Calculations on monoclinic silver carbonate with the Bethe-Salpeter equation for an X-ray absorption spectrum (on r2SCAN's bands) yield a BSE-calculated cross-section σ at the first peak of the carbon K-edge NEXAFS spectrum of 8.30 Mb.
With the Bethe-Salpeter equation for an X-ray absorption spectrum (on r2SCAN's bands), we obtain for α-potassium carbonate a BSE-calculated cross-section σ at the first peak of the carbon K-edge NEXAFS spectrum of 8.70 Mb.
Calculations on dichlorodifluoromethane (Fdd2) with the Bethe-Salpeter equation for an X-ray absorption spectrum (on r2SCAN's bands) yield a BSE-calculated cross-section σ at the first peak of the carbon K-edge NEXAFS spectrum of 9.30 Mb.
With the Bethe-Salpeter equation for an X-ray absorption spectrum (on r2SCAN's bands), we obtain for rhombohedral aluminum carbide (R-3m) (element: C, site: C1) (remark: at one of C's 2 sites) a BSE-calculated cross-section σ at the first peak of the carbon K-edge NEXAFS spectrum of 4.10 Mb.
With the Bethe-Salpeter equation for an X-ray absorption spectrum (on r2SCAN's bands), we obtain for magnesium cyanamide (R-3m) a BSE-calculated cross-section σ at the first peak of the carbon K-edge NEXAFS spectrum of 14.5 Mb.
With the Bethe-Salpeter equation for an X-ray absorption spectrum (on r2SCAN's bands), we obtain for Ga₃SiCN₃ (P3m1) a BSE-calculated cross-section σ at the first peak of the carbon K-edge NEXAFS spectrum of 2.50 Mb.